| Crystal | Case | Functional | Remark | ε(+1/-1) − E_VBM, a-In₃GaZn₂O₈ [eV] |
|---|---|---|---|---|
| near-interface Al_In plus H in an a-HfO₂/a-In₃GaZn₂O₈ stack | 1.5 Å deep in a-In₃GaZn₂O₈, measured from interface 1 | TASK | one site in one model; one charge is only metastable; the glass itself may hold the carrier; the passivant doesn't stay bonded at the defect; its depth differs with its charge; the same calculation in HSE06 missed its lab check | 2.57 |